Calculated properties

With r2SCAN+rVV10, we obtain for an unsupported 8-cation-layer (011) slab cleaved from ferroelectric o-HfO2 (Pca21) (polarization along c, per 37 Å² cell: 2 H2O on each side, 1 H⁺ removed from the positive side and added to the negative side) (remark: not checked against measurements) a percentage change from bulk in the separation of cation layers 1 and 2 (labelled from the positively polarised face) of -5.3 %, a percentage change from bulk in the separation of cation layers 2 and 3 (labelled from the positively polarised face) of 2.8 %, a percentage change from bulk in the separation of cation layers 3 and 4 (labelled from the positively polarised face) of -0.8 %, a percentage change from bulk in the separation of cation layers 4 and 5 (labelled from the positively polarised face) of 0.4 %, a percentage change from bulk in the separation of cation layers 5 and 6 (labelled from the positively polarised face) of -0.3 % and a percentage change from bulk in the separation of cation layers 6 and 7 (labelled from the positively polarised face) of 1.0 %.
With r2SCAN+rVV10, we obtain for an unsupported 8-cation-layer (101) slab cleaved from ferroelectric o-Hf0.5Zr0.5O2 (Pca21) (polarization along the c axis, alternating Hf/Zr layers, OH⁻ added to the positive side and H⁺ to the negative side, 2 of each per 37 Å² surface cell) (remark: not checked against measurements; it may have no barrier to the lower form; only metastable) a percentage change from bulk in the separation of cation layers 1 and 2 (labelled from the positively polarised face) of -11.9 %, a percentage change from bulk in the separation of cation layers 2 and 3 (labelled from the positively polarised face) of 6.4 %, a percentage change from bulk in the separation of cation layers 3 and 4 (labelled from the positively polarised face) of -6.9 %, a percentage change from bulk in the separation of cation layers 4 and 5 (labelled from the positively polarised face) of 3.4 %, a percentage change from bulk in the separation of cation layers 5 and 6 (labelled from the positively polarised face) of -7.6 % and a percentage change from bulk in the separation of cation layers 6 and 7 (labelled from the positively polarised face) of 4.9 %.
Calculations on an unsupported 2-cation-layer (010) slab cleaved from ferroelectric o-ZrO2 (Pca21) (polarization along c, H2O adsorbed on both sides, 2 per side per 27 Å² surface cell) with r2SCAN+rVV10 (remark: not checked against measurements) yield a bulk-referenced out-of-plane strain between cation planes 1 and 2 (labeled from the surface, two-face average) of -1.5 %.
Calculations on a free-standing (101) film of 6 cation layers cut from rutile (P42/mnm) TiO2 (at -2% biaxial strain, bare) with r2SCAN+rVV10 (remark: this method missed its lab check) yield a bulk-referenced out-of-plane strain between cation planes 1 and 2 (labeled from the surface, two-face average) of -5.4 %, a bulk-referenced out-of-plane strain between cation planes 2 and 3 (labeled from the surface, two-face average) of 3.2 % and a bulk-referenced out-of-plane strain between cation planes 3 and 4 (labeled from the surface, two-face average) of -2.6 %.